ScPtGe (space group Pnma), Zn substituting for Pt, 1 in 8 | BEEF-vdW | density of states within about 0.4 eV of the Fermi level: 0.458 states/eV per atom
La5GaSe4 (space group I4/m), (100) surface, 19.2 Å film | vdW-DF | density of states within about 0.2 eV of the Fermi level: 0.511 states/eV per atom
trigonal Cu4AgNi (space group P-3m1, trigonal), (11-20)-oriented surface, 7.8 Å thick layer | vdW-DF-C09 | calculated band gap: 0.00 eV
monoclinic Hf3Ca2O8 (space group C2/m, monoclinic) | DFT-HSE06 | calculated smallest direct gap: 6.030 eV
tetragonal Tl2Pd (space group I4/mcm, tetragonal) | r²SCAN+SOC (remark: doubtful: it includes the strain energy of another functional's geometry) | energy of formation: -0.17 eV per atom
orthorhombic Pd5V (space group Cmmm, orthorhombic), (100)-oriented surface, 3.8 Å thick layer | DFT-PBEsol | net moment: 0.09 μB per atom
Cu3AsTe4 (space group I-42m), neutral As-on-Te antisite, 32-atom cell | DFT-HSE06 | density of states within about 0.4 eV of the Fermi level: 0.243 states/eV per atom
AlGa3PSb3, slab model of the (11-20) surface, thickness t ≈ 8 Å (ordered-cell indices), As substitution at the outermost Sb sites | DFT-PBEsol | electron affinity: 4.04 eV